Computed values

* In₆Ga₂Bi(100) (C2/m), 9.6 Å film: HISS+SOC work function Φ 4.02 eV
* PdAu₂Sn₆, slab cut parallel to the (100) plane, about 10 Å thick (on the ordered crystal's own axes), with Pb for the outermost Sn: TASK work function Φ 3.86 eV
* Sn₅Se₆(010) (C2/m), 6.1 Å film: r2SCAN work function Φ 4.64 eV
* Pt₆Pd₅Ga(001) (Immm), 17.5 Å film: LDA work function Φ 5.53 eV